[RPBE-D3//r2SCAN+rVV10] SiMe2(NMe2)2 adsorbed on amorphous InGaZnO4 with 6.9 OH per nm², molecularly adsorbed at 0.86 per nm² (remark: not checked against measurements; one small patch, and a learned potential made the glass; the surface is metastable, as it has a lower form; a bond of the surface opens): adsorption energy (negative if bound) = -1.43 eV